PbSb2O6-type SrSb<sub>2</sub>O<sub>6</sub> by DD-r²SCANH with spin-orbit coupling -> excess of the least direct gap over the band gap by DD-r2SCANH 0.19 eV
monoclinic Sc<sub>2</sub>(CN<sub>2</sub>)<sub>3</sub> [C2/m] by DD-r²SCANH -> excess of the least direct gap over the band gap by DD-r2SCANH 0.35 eV
monoclinic LuAg<sub>2</sub>ScO<sub>4</sub> (lutetium silver scandium oxide) [P2/m] by DD-r²SCANH with spin-orbit coupling -> excess of the least direct gap over the band gap by DD-r2SCANH 0.30 eV
AgGaGeS4 [I-4] by DD-r²SCANH with spin-orbit coupling -> excess of the least direct gap over the band gap by DD-r2SCANH 0.21 eV
cubic LiSr<sub>4</sub>B<sub>3</sub>N<sub>6</sub> [Im-3m] by DD-r²SCANH with spin-orbit coupling -> excess of the least direct gap over the band gap by DD-r2SCANH 1.01 eV
rhombohedral KNaNb<sub>2</sub>O<sub>6</sub> (potassium sodium niobium oxide) [R3] by DD-r²SCANH with spin-orbit coupling -> excess of the least direct gap over the band gap by DD-r2SCANH 0.00 eV
orthorhombic NaMg<sub>2</sub>InS<sub>4</sub> (sodium magnesium indium sulfide) [Cmmm] by DD-r²SCANH with spin-orbit coupling -> excess of the least direct gap over the band gap by DD-r2SCANH 0.18 eV
triclinic NbS<sub>2</sub>ICl [P-1] by DD-r²SCANH with spin-orbit coupling -> excess of the least direct gap over the band gap by DD-r2SCANH 0.03 eV
monoclinic VO<sub>2</sub>F [Cc] by DD-r²SCANH -> excess of the least direct gap over the band gap by DD-r2SCANH 0.00 eV
NaIrPbH6 [P3m1] by DD-r²SCANH with spin-orbit coupling -> excess of the least direct gap over the band gap by DD-r2SCANH 0.31 eV
tetragonal SrAl<sub>2</sub>Te<sub>4</sub> (strontium aluminum telluride) [I422] by DD-r²SCANH with spin-orbit coupling -> excess of the least direct gap over the band gap by DD-r2SCANH 0.35 eV
CsSbO2 [Pma2] by DD-r²SCANH with spin-orbit coupling -> excess of the least direct gap over the band gap by DD-r2SCANH 0.06 eV
monoclinic Ba(N<sub>3</sub>)<sub>2</sub> [C2/m] by DD-r²SCANH with spin-orbit coupling -> excess of the least direct gap over the band gap by DD-r2SCANH 0.00 eV
tetragonal BaAg<sub>2</sub>SiS<sub>4</sub> [I-42m] by DD-r²SCANH with spin-orbit coupling -> excess of the least direct gap over the band gap by DD-r2SCANH 0.44 eV
beta-PbO by DD-r²SCANH with spin-orbit coupling -> excess of the least direct gap over the band gap by DD-r2SCANH 0.40 eV
orthorhombic SrB<sub>4</sub>O<sub>7</sub> [Pmn2<sub>1</sub>] by DD-r²SCANH with spin-orbit coupling -> excess of the least direct gap over the band gap by DD-r2SCANH 0.36 eV
trigonal LuTeI [P3m1] by DD-r²SCANH with spin-orbit coupling -> excess of the least direct gap over the band gap by DD-r2SCANH 0.86 eV
BaMg2N2 [P-3m1] by DD-r²SCANH with spin-orbit coupling -> excess of the least direct gap over the band gap by DD-r2SCANH 0.33 eV
orthorhombic TlH<sub>2</sub>SCl [Pmma] by DD-r²SCANH with spin-orbit coupling -> excess of the least direct gap over the band gap by DD-r2SCANH 0.00 eV
tetragonal BaZrN<sub>2</sub> (barium zirconium nitride) [P4/nmm] by DD-r²SCANH with spin-orbit coupling -> excess of the least direct gap over the band gap by DD-r2SCANH 0.00 eV
alpha-ZrNCl [Pmmn] by DD-r²SCANH with spin-orbit coupling -> excess of the least direct gap over the band gap by DD-r2SCANH 0.00 eV
tetragonal YZnAsO [P4/nmm] by DD-r²SCANH with spin-orbit coupling -> excess of the least direct gap over the band gap by DD-r2SCANH 0.00 eV
tetragonal AgBrF<sub>4</sub> [I4/mcm] by DD-r²SCANH with spin-orbit coupling -> excess of the least direct gap over the band gap by DD-r2SCANH 0.00 eV
tetragonal ordered Ga<sub>0.5</sub>Al<sub>0.5</sub>As [P-4m2] by DD-r²SCANH with spin-orbit coupling -> excess of the least direct gap over the band gap by DD-r2SCANH 0.00 eV